(110)-oriented NbCoPb surface [F-43m, No. 216], 10.6 Å thick film | PBEsol | average nearest-neighbor distance 2.496 Å | slab thickness d between the centres of the outermost atoms 9.094 Å | minimum distance between any two atoms 2.357 Å
TiSi, (110) film, about 7 Å thick, with B for the outermost Si | PBE | average nearest-neighbor distance 2.276 Å | geometric thickness (center to center of the outermost atoms) 4.811 Å | first-neighbor distance from a substitutional site to the film's host atoms 2.119 Å
(010)-oriented Si2GeC surface [Cm, No. 8], 8.6 Å thick film | PBEsol | average nearest-neighbor distance 2.011 Å | slab thickness d between the centres of the outermost atoms 8.442 Å | minimum distance between any two atoms 1.799 Å
(101)-oriented BaMn2P2 surface [I4/mmm, No. 139], 3.6 Å thick film | PBEsol | average nearest-neighbor distance 2.403 Å | slab thickness d between the centres of the outermost atoms 2.406 Å | minimum distance between any two atoms 2.219 Å
(010)-oriented Ta2VCN2 surface [Amm2, No. 38], 13.4 Å thick film | LDA | average nearest-neighbor distance 1.957 Å | slab thickness d between the centres of the outermost atoms 12.10 Å | minimum distance between any two atoms 1.828 Å
PtSn4 [Ccce], (001) surface, 9.8 Å film | PBE | average nearest-neighbor distance 2.716 Å | slab thickness d between the centres of the outermost atoms 8.567 Å | minimum distance between any two atoms 2.667 Å
(001)-oriented TiGeO4 surface [P-42_1m, No. 113], 5.9 Å thick film | PBEsol | average nearest-neighbor distance 1.791 Å | slab thickness d between the centres of the outermost atoms 5.311 Å | minimum distance between any two atoms 1.775 Å
GeSnSTe [R3m], (11-20) surface, 6.3 Å film | PBE | average nearest-neighbor distance 2.590 Å | slab thickness d between the centres of the outermost atoms 4.323 Å | minimum distance between any two atoms 2.452 Å
(10-10)-oriented NbTiN2 surface [P-3m1, No. 164], 10.1 Å thick film | PBEsol | average nearest-neighbor distance 2.095 Å | slab thickness d between the centres of the outermost atoms 8.777 Å | minimum distance between any two atoms 1.987 Å
(001)-oriented orthorhombic perovskite barium cerium oxide surface [Pnma, No. 62], 6.2 Å thick film | r²SCAN | average nearest-neighbor distance 2.239 Å | slab thickness d between the centres of the outermost atoms 4.905 Å | minimum distance between any two atoms 2.035 Å
palladium (Pd), (111) surface, 6.7 Å thick film | PBEsol | average nearest-neighbor distance 2.740 Å | slab thickness d between the centres of the outermost atoms 4.474 Å | minimum distance between any two atoms 2.740 Å
(100)-oriented ordered Hf0.5Zr0.5Si surface [Pmn2_1, No. 31], 3.8 Å thick film | PBEsol | average nearest-neighbor distance 2.558 Å | slab thickness d between the centres of the outermost atoms 2.122 Å | minimum distance between any two atoms 2.417 Å